Crystal & Space group & Case & Theory & Remark & Result \\
\hline
α-cristobalite SiO2(101) with 4.9 single silanols per nm² & - & C atom (in C4H10InO3; bonded to 2 H, O and C) of the adsorbed product of the step O-InEt2* + O3 → O-InEt(OOOEt)* (earlier: InEt3 binds at O-H and loses Et as C2H6), coverage 0.61 per nm² & r²SCAN+rVV10 & the product may have lower forms & carbon–hydrogen bond length 1.09 Å; carbon–oxygen bond length 1.45 Å; bonded C–C distance 1.51 Å; height z (z = 0 at the top heavy atom of the adsorbate-free surface) 1.6 Å \\
orthorhombic hafnium dioxide (HfO$_{2}$) & Pca2$_{1}$, #29 & complex formed by Hf-site Zr and Hf-site Zr, charge -1, spin 1/2, about C1 symmetry, nucleus: Zr with 7 O at 2.08 to 2.40 Å, part of the defect, 3.23 Å from the atom with the most spin & PBEsol on HSE06 geometries & hardly checked against measurements for such a metal; the electron may be partly the host's own; the orbital term is left out, and may be large; the isotropic part lacks core polarization & anisotropic component (A∥ − A$_{iso}$)/2 of the ⁹¹Zr hyperfine tensor -9.01 MHz \\